Computed values

When TlInS2-III (temperature: 600, bands: hse06, carriers: electrons, doping: 19) is calculated with strained cells' stresses (r2SCAN), the longitudinal modulus CL as entered in AMSET is 87 GPa.